HZO (I4_1/amd), (110) facet, 3.6 Å thick | HSE12s | computed smallest direct gap: 5.347 eV